When interstitial Fe in 3C-SiC (F-43m) (neutral, 2 unpaired electrons, 1e20 defects/cm³) is calculated with PBEsol (partly with r2SCAN force constants) + T-matrix and Boltzmann transport (remark: the same calculation in r2SCAN missed its lab check; leaves out scattering by the defect's spin or reorientation; may not be converged in the phonon mesh; from a small supercell, whose images affect the defect strongly; the force constants are rough), the κ_L at 200 K is 278 W/(m K), the κ_L at 400 K is 149 W/(m K) and the κ_L at 600 K is 107 W/(m K).